Simulation summary

Within optPBE-vdW, Ta4CoIr3Ge4 (R3m) (remark: doubtful: it includes the strain energy of another functional's geometry) is found to have a ΔE_mix vs. P-43m TaCoGe and P-43m TaIrGe of 11.04 meV per atom.